Simulation summary

crystal  space group  method  isotropic shear modulus μ (Hill approximation) [GPa]  isotropic Young's modulus in the Voigt–Reuss–Hill (VRH) scheme [GPa]  Poisson's ratio (Hill)  speed of sound (longitudinal, polycrystalline) [km s⁻¹]  polycrystalline shear wave velocity [km s⁻¹]  Debye temperature (elastic) [K]
Y3Ir3Sn  Cmcm  MACE-MPA-0 (machine-learned potential)  32.17  87.89  0.366  3.833  1.762  210.9